DFT results

According to r2SCAN, CdYLa₆ in R32, no. 155 has a line resistivity at 8 nm linewidth and 300 K (square cross-section, r2SCAN) of 308.2 micro-ohm cm.
At the PBEsol level, NiWB in Pnma, no. 62 shows a modulus of rigidity (G) of 176 GPa and a Young's modulus of 449 GPa.
According to r2SCAN, CuNb₃B₃ in Cmcm, no. 63 (spin-orbit: if heavy) has an electrical resistivity of a square nanowire 8 nm wide at 300 K (r2SCAN, with any SOC correction) of 31.2 micro-ohm cm.
At the r2SCAN level, AlTl₂Ge₄BO₁₂ in I4̄, no. 82 shows a bulk modulus B of 53 GPa.
At the r2SCAN level, Fe2Pd in P4/nmm (remark: the magnetic order is undecided) shows a largest local moment of 3.16 μB, a saturation magnetisation μ_0M_s of 0.00 T, an absolute value of the spin polarization at E_F of 0.00 % and an energy of the lowest non-ferromagnetic order relative to the ferromagnetic state of -2 meV per magnetic atom.
At the Boltzmann equation in r2SCAN level, CuAuSiTe3 in Cc (temperature: 300) shows a r2SCAN BTE lattice thermal conductivity at 300 K, averaged over x, y and z of 0.58 W/m-K, an average relative linewidth ⟨Γ/ω⟩ at 300 K from the r2SCAN phonon Boltzmann equation of 5.78 % and a relative coherence contribution to the lattice thermal conductivity at 300 K (BTE, r2SCAN) of 16.29 %.
At the r2SCAN level, Ir₄OsNiTa₃Y₃Sb₆ in Pmm2, no. 25 shows a net spin moment of 0.00 μB/atom.
According to r2SCAN, Ta₅Ti₄O in Immm, no. 71 has a crystal density of 11.41 g cm⁻³, a ΔE vs. competing phases of 77 meV atom⁻¹, a cohesive energy of 6.68 eV per atom and a density of states at the Fermi energy of 1.27 per eV per atom.
At the r2SCAN+U level, Ti₂MnO₅ in P1̄, no. 2 shows a volume of 10.9 Å³/atom.
At the PBEsol level, ZnYCsS₃ in Cmcm, no. 63 shows a net spin moment of 0.00 μB/atom.
At the r2SCAN level, the Al₂GaCo (011) surface in Cmcm, no. 63 shows a γ_surf of 1.31 J/m^2.
At the r2SCAN level, Y₃Ca₂N₄ in R3̄m, no. 166 shows a net spin moment of 0.00 μB/atom.